Calculated properties

When the reactant complex of the gas-phase oxidative addition RhCp + H2O → RhHCp(OH) (triplet) is calculated with ωB97X-D3(BJ), the interatomic distance R(O-H) for the bond cleaved during the reaction is 0.97 Å, the MBO of the O–H bond that breaks in the reaction is 0.97, the Rh-O bond distance (bond that forms during the reaction) is 2.28 Å, the Mayer bond order of the new Rh–O bond made by the reaction is 0.23, the Rh-H bond distance (bond that forms during the reaction) is 2.70 Å and the Mayer bond order of the new Rh–H bond made by the reaction is 0.00.
When a free-standing (010) film of 6 cation layers cut from monoclinic (P21/c) HfO2 (with 1 H2O taken up on each face per 26 Å² cell) is calculated with r2SCAN on r2SCAN+rVV10 geometries (remark: not checked against measurements; sensitive to the arrangement of H), the abs. face-to-face vacuum-level offset is 0.30 eV.
We ran r2SCAN+rVV10 on a coherently strained Pd film on bare cubic TaN(100) (2 monolayers) (remark: includes a change of the substrate itself; a form with a torn or sheared substrate is lower; a soft, vacancy-free slab, unlike the real crystal; the slab's layers can slide, which moves energies by 0.2 eV) and found that its work function is 5.06 eV, its closest film–substrate contact to N, first film layer is 2.18 Å, its mean Bader charge per first-layer atom is -0.28 e, its layer-resolved Hirshfeld spin moment per atom of the top layer, absolute value is 0.00 μ_B and its top-layer εd relative to EF is -1.34 eV.
When aqueous [Ti(C6H5O)(OH)3(H2O)] (distorted trigonal bipyramidal, singlet, ligand bound by 1 phenolic O; ligand, in any protonation state: phenolate) is calculated with ωB97M-V/SMD//B3LYP-D4 with no outer waters, the Ti charge in Knizia's intrinsic atomic orbital scheme is 1.51 e, the intrinsic atomic orbital charge on the phenolate ligand is -0.45 e, the average intrinsic atomic orbital (IAO) charge per OH ligand is -0.40 e, the net IAO charge on the coordinated water molecule is 0.13 e and the net atomic charge of the most positive H from IAO population analysis is 0.430 e.
When the reaction SiMe3(NMe2) → SiMe3* + NMe2* (SiMe3(NMe2) = (dimethylamino)trimethylsilane) on a-InGaZnO4 (6.9 OH/nm²) (1.16 nm² cell) is calculated with rev-vdW-DF2//r2SCAN+rVV10 (remark: not checked against measurements; one patch of a glass that a learned potential made; the slab has a lower form), the ΔEr for forming the adsorbed products from the non-interacting reactants is -1.35 eV.
When polar o-ZrO2 with 3.12% of the cations replaced by Ba and 1.56% of the O sites left vacant as compensation ((001) film at -1% biaxial strain, one quasi-random Zr31BaO63 cell, lowest unconstrained path found for polarization reversal in 32 formula units) is calculated with HSE06 on r2SCAN+rVV10 geometries (remark: not checked against measurements), the barrier height for polarization switching is 32.9 meV per formula unit.
When a F interstitial defect adjacent to S at a substitutional site (F_i–S_Si) in c-silicon (charge +1, atom: S with 3 Si at 2.29 to 2.30 Å and 1 F at 2.46 Å, part of the defect) is calculated with HSE06 ΔSCF on r2SCAN geometries (remark: such values missed their lab check, which had only other elements; one k-point can split like atoms by about 0.3 eV; less sure, as charge may have moved towards the hole), the S 2p binding energy minus that of sulfur substituting for silicon in charge state 0 is 0.19 eV.
We ran r²SCAN on an In atom (with a share of the trapped electrons; neighbours O at 2.13, 2.23, 2.32 and 2.64 Å; nearest metal In at 2.88 Å; 2.04 Å from the defect) at an O vacancy holding one H (charge -1; as H on metal; the missing O was bonded to 4 In; nearest metals In at 2.0 Å, In at 2.1 Å, In at 2.2 Å, In at 2.8 Å and Ga at 3.3 Å) in amorphous oxide of In and Ga in the atomic ratio 1:2 (remark: a learned potential made the glass; metals trap two of the electrons, and in HSE06 such forms are almost never as stable as charge +1) and found that its sphere-projected s population difference for the same atom (defective minus defect-free) is 0.21.
We ran r²SCAN on N on the O site adjacent to C on the Al site (N_O–C_Al) in alpha-alumina (charge -2) and found that its Bader charge on a single O atom at 2.7 Å from the defect centre, the higher of 2 distinct values there is -1.60 e, its mean Bader charge on 2 O atoms at 2.8 Å from the defect centre is -1.68 e, its Bader charge of one O atom 2.9 Å from the defect center is -1.68 e, its mean Bader charge on 2 O atoms at 3.1 Å from the defect centre is -1.67 e, its Bader charge of one Al atom 3.3 Å from the defect center is 2.52 e and its Bader charge of one O atom 3.4 Å from the defect center is -1.64 e.
We ran r²SCAN on a Zn atom (bonded to 4 O; 3.71 Å from the defect) at an O vacancy holding one H (charge -1; as H on metal; the missing O was bonded to 1 In, 1 Ga and 2 Zn; nearest metals Zn at 2.0 Å, Ga at 2.0 Å, In at 2.1 Å, Zn at 2.3 Å and Zn at 3.4 Å) in amorphous oxide with a metal composition of In:Ga:Zn = 1:1:2 (remark: such values missed their lab check; a learned potential made the glass; it may ionize in a larger cell; metals trap two of the electrons, and in HSE06 such forms are almost never as stable as charge +1) and found that its ⁶⁷Zn NQCC (C_Q) is 18.0 MHz and its asymmetry parameter η of the electric field gradient tensor is 0.67.
When an R-type MoS2 homobilayer with AbA BcB stacking (at +4% biaxial strain, sites lettered from the bottom, anions in capitals) is calculated with rev-vdW-DF2 with spin-orbit coupling (remark: not checked against measurements), the energy difference between the two topmost valence bands at K is 81 meV and the V_top − V_bottom (mean electrostatic potential at each layer's atoms) is -74.4 mV.
We ran RPBE + transition-state theory with r2SCAN vibrations on platinum–aluminum divacancy in PtAl (No. 198) (remark: the same calculation in r2SCAN missed its lab check on diffusion in compounds; a lower path may exist) and found that its log10 Dd (Dd in cm²/s, diffusivity of the defect itself, T = 300 °C) is -11.6.